{"formula": "Ba2PbPaS6", "sg": "P21/c, No. 14", "xc": "r²SCAN+rVV10", "Bader volume averaged over Ba sites [Å³]": 27.2, "Bader volume averaged over Pb sites [Å³]": 21.0, "Bader volume averaged over Pa sites [Å³]": 18.5, "Bader volume averaged over S sites [Å³]": 31.0}
{"formula": "La3AuGeS7", "sg": "P63", "xc": "r2SCAN", "Bader volume averaged over La sites [Å³]": 20.9, "Bader volume averaged over Au sites [Å³]": 20.1, "Bader volume averaged over Ge sites [Å³]": 12.1, "Bader volume averaged over S sites [Å³]": 26.6}
{"formula": "ScHf7Zr2", "sg": "Cmmm, No. 65", "xc": "r2SCAN", "Bader volume averaged over Sc sites [Å³]": 13.0, "Bader volume averaged over Hf sites [Å³]": 24.0, "Bader volume averaged over Zr sites [Å³]": 22.1}
{"formula": "Ca6Mg5Al", "sg": "Immm", "xc": "r2SCAN", "Bader volume averaged over Ca sites [Å³]": 17.7, "Bader volume averaged over Mg sites [Å³]": 41.0, "Bader volume averaged over Al sites [Å³]": 50.8}
{"formula": "ScAl", "sg": "Pbam, No. 55", "xc": "r2SCAN", "Bader volume averaged over Sc sites [Å³]": 12.8, "Bader volume averaged over Al sites [Å³]": 26.0}
{"formula": "CrPd2Pt8", "sg": "C2/m, No. 12", "xc": "r2SCAN", "Bader volume averaged over Cr sites [Å³]": 9.2, "Bader volume averaged over Pd sites [Å³]": 14.0, "Bader volume averaged over Pt sites [Å³]": 16.0}
{"formula": "La2AgC2", "sg": "C2/c, No. 15", "xc": "r2SCAN", "Bader volume averaged over La sites [Å³]": 23.1, "Bader volume averaged over Ag sites [Å³]": 34.7, "Bader volume averaged over C sites [Å³]": 15.0}
{"formula": "Fe2PtAl", "sg": "F-43m, No. 216", "xc": "r2SCAN", "Bader volume averaged over Fe sites [Å³]": 11.8, "Bader volume averaged over Pt sites [Å³]": 23.2, "Bader volume averaged over Al sites [Å³]": 5.5}